DFT results

According to r2SCAN, BaCaPbBi (Pmmm) (remark: without LO-TO splitting) has a highest optical phonon frequency at Γ of 133 1/cm.